Computed values

Task: estimate the r2SCAN with half a core hole result for an O atom (of a hydroxyl; neighbours Ga at 1.99 Å (which has 5 O), Ga at 2.01 Å (6 O), In at 2.31 Å (6 O); H at 1.022 Å; 1.02 Å from the defect) at interstitial H (charge +1; as a hydroxyl; nearest metals Ga at 2.4 Å, Ga at 2.4 Å, Ga at 2.4 Å, In at 2.8 Å and In at 2.9 Å) in amorphous In-Ga mixed oxide with a molar In-to-Ga ratio of 2:1 (remark: such values missed their lab check; a learned potential made the glass).
Answer: O K-edge onset energy relative to that of the same atom in the defect-free cell 1.47 eV and O K-edge absorption centroid shift relative to the same atom without the defect 1.34 eV

Task: estimate the LAK on r2SCAN geometries result for an H atom (neighbours Ga at 1.58 Å (which has 3 O), Ga at 1.77 Å (4 O); nearest O at 2.30 and 2.46 Å) at an O vacancy with two H 3.8 and 4.0 Å away (charge +1; as unbonded H and H on metal; the missing O was bonded to 3 Ga; the metals nearest to the vacant site are Ga at 1.7 Å, Ga at 2.1 Å, Ga at 2.5 Å, Ga at 3.0 Å and Ga at 3.4 Å) in amorphous Ga-Zn mixed oxide with a molar Ga-to-Zn ratio of 5:1 (remark: a learned potential made the glass; this form is never the stable one in HSE06).
Answer: isotropic ¹H HFCC 4.3 MHz, smallest-magnitude principal value of the ¹H hyperfine tensor 2.3 MHz, ¹H HFCC (intermediate-magnitude principal component) 2.5 MHz and principal hyperfine parameter Aii of ¹H (largest in magnitude) 8.0 MHz

Task: estimate the PW6B95-D3(BJ)//ωB97X-D3(BJ) result for the product complex of the gas-phase ligand exchange Mo((CH3)3CN)2Cl2 + Al(CH3)3 → Mo((CH3)3CN)2(CH3)Cl + Al(CH3)2Cl (multiplicity = 1) (remark: not checked against measurements).
Answer: relative enthalpy at 298 K (vs. separated reactants) -152.1 kJ mol⁻¹

Task: estimate the r2SCAN+rVV10 result for the ligand transfer F* + B(CH3)3 → CH3* + BF(CH3)2, which hands CH3 to a top Al atom (originally bonded to 3 O and 3 F) on fluorinated α-Al2O3 (0001) surface with an F coverage of 15.3 nm⁻² (simulation cell with a 1.37 nm² cross-section parallel to the surface) (remark: not checked against measurements; a surface atom is also pulled from its site; the product has a lower form).
Answer: net reaction energy including product desorption, relative to the separated reactants 2.71 eV and energy of the desorbed gaseous product relative to its adsorbed state 0.65 eV

Q: What does DD-RSH-CAM give for the point defect Ir_Si in zinc-blende Ge0.5Si0.5 (remark: unreliable, as a larger cell changes the relaxation energy greatly)?
A: The Franck–Condon shift for electron capture at charge +1 is 0.17 eV and the mean energy of the phonons coupled to electron capture by a center of charge +1 is 29 meV.

Q: What does HSE06 give for Ti on Hf's site in HfSiO4 (I41/amd) (charge -1, spin 1/2, about D2d symmetry, nucleus: O with 1 Si at 1.62 Å and 2 Hf at 2.12 to 2.25 Å, 4.05 Å from the atom with the most spin, mean of 8 alike)?
A: The isotropic hyperfine parameter a for ¹⁷O is -0.21 MHz, the ¹⁷O anisotropic hfi parameter (A∥ − a)/2 is -0.19 MHz and the net spin within the atom's Voronoi cell is 0.000 electrons.

Task: estimate the r2SCAN result for Hf on B's site next to a vacancy of B in BN (F-43m) (in the lowest form on its migration path) (remark: not checked against measurements).
Answer: relaxation volume in charge state -2 with the Fermi level at the valence band maximum 16.6 Å³ and defect relaxation volume in charge state -2 at EF = E_CBM 15.5 Å³

Q: What does r2SCAN-D4/SMD//B3LYP-D4 give for the aqueous oxidation of the Ge-H bond of GeH(SiH3)2-H (a cluster model of SiGe) by H2O2 with HF (3 further explicit waters, etchant at 1 mol/L, its parts already together, one-step oxidation) (remark: this method missed its lab check)?
A: The reactant-complex free energy at 25 °C, referenced to the free reactants is 25.8 kJ mol⁻¹, the transition-state Gibbs free energy relative to separated reactants, Ge-O and H-O formation, Ge-H and O-O cleavage and H transfer at 25 °C is 80.9 kJ mol⁻¹ and the relative Gibbs energy of the post-reaction complex (25 °C, separated reactants as zero) is -337.7 kJ mol⁻¹.

Task: estimate the ωB97M(2) with measured sublimation enthalpies and rev-vdW-DF2's formation energy of the solid result for the reaction Ni(tmeda)Cl2(g) + 11 AlH(CH3)2(g) → NiAl3(s) + 6 Al(CH3)3(g) + 2 Al(CH3)2Cl(g) + tmeda(g) + 11/2 H2(g) (tmeda: tetramethylethylenediamine) (remark: the same calculation in ωB97M-V missed its lab check).
Answer: change in enthalpy on reaction, ΔH, at 298 K -7.18 eV

Task: estimate the r2SCAN result for a vanadium substitutional on Y in cubic Y2O3 (charge-state-specific ground-state geometry) (remark: the supercell may bias an open shell's anisotropy; not checked against measurements).
Answer: strain derivative of the formation energy in charge state 0 under tensile biaxial strain in the (001) plane 114 meV/%, dE_f/dε for uniaxial stress ∥ [110] (ε > 0 in tension, q = 0, min. over orientations) 35 meV/% and highest slope of formation energy vs. tensile strain among defect orientations, uniaxial stress along [110], charge 0 57 meV/%

Q: What does LDA give for an antiparallel bilayer of CdI2-type ZnBr2 on ZrS2 in AbC CbA stacking (registry given bottom first, anions in caps, strained to a shared lattice constant a) (remark: not checked against measurements)?
A: The total energy relative to the AbC AcB stacking is 54.20 meV per unit cell, the distance from the top atomic plane of the lower layer to the bottom atomic plane of the upper layer is 3.540 Å and the electrostatic potential offset between vacuum plateaus (top minus bottom) is 165.5 mV.

Q: What does ωB97M-V/C-PCM//B3LYP-D4 give for the aqueous cleavage of the Si-B bond of SiH2(OH)-BH3⁻ (a cluster model of boron-doped silicon) by F⁻ with NH4⁺ (with 3 extra waters treated explicitly, 1 mol L⁻¹ preassembled etchant, direct pathway involving no adduct) (remark: this method missed its lab check)?
A: The Gibbs energy of activation at 25 °C taken as the largest increase from the reactants or any preceding minimum is 117.7 kJ mol⁻¹ and the log10(k_Eyring/s⁻¹) per bond at 25 °C with 1 mol/L pre-associated etchant is -7.8.

Task: estimate the r2SCAN with HSE06 band edges result for the point defect Pb_Zr in ordered Hf0.5Zr0.5O2 (P21, #4) (atomically ordered alloy).
Answer: E_ZPL (electron capture, initial charge -1) 2.87 eV, Franck–Condon shift for electron capture at charge -1 0.92 eV, mean energy of the phonons coupled to electron capture by a center of charge -1 67 meV, lower limit of the Huang-Rhys parameter for electron capture at q = -1 13.7, classical electron capture barrier for charge state -1 1.03 eV and spectral width of the emission at T = 300 K (e⁻ capture, initial q = -1) 0.63 eV

Task: estimate the r2SCAN result for magnesium-doped wurtzite ZnS (25% of cation sites) (0 GPa, Zn36Mg12S48 quasirandom supercell, single configuration) (remark: not checked against measurements).
Answer: longitudinal wave velocity along the c axis at constant electric displacement 6.11 km s⁻¹

Q: What does r2SCAN+rVV10 give for the reaction O-H* + Ti(NMe2)4 → O-Ti(NMe2)3* + HNMe2 (first ligand exchange) on hydroxylated MgO(111), with 13.1 bridging OH per nm² (0.91 nm² cell) (remark: crowded by its periodic images; charges from the smooth valence density)?
A: The q_Bader(reacting H) at the TS is 0.56 e, the q_Bader(reacting Ti) at the TS is 2.12 e and the q_Bader(reacting N) at the TS is -1.27 e.

Q: What does DD-r2SCAN give for Ge on Al's site next to a vacancy of N in wurtzite AlN (P63mc) (net spin 0 μB at charge 0 and 1 μB at charge -1, in a metastable form at charge 0) (remark: one charge is never the lowest (negative U); such values missed their lab check)?
A: The Eem^vert (e⁻ capture, initial q = 0) is 0.62 eV, the vertical photoionisation energy for electron release from charge state -1 is 2.26 eV, the vertical photoluminescence energy for hole capture at charge -1 is 4.39 eV and the vertical absorption energy for exciting a valence band electron to the defect at charge 0 is 6.03 eV.